1. PdNi2Sn4 (R-3m), at 16 GPa: BLYP density of states within about 0.2 eV of the Fermi level 0.302 states/eV per atom
2. B19 MoRh (Pmma, orthorhombic): DFT-PBEsol density of states within about 0.2 eV of the Fermi level 0.772 states/eV per atom, mean Fermi velocity 5.218 10⁵ m/s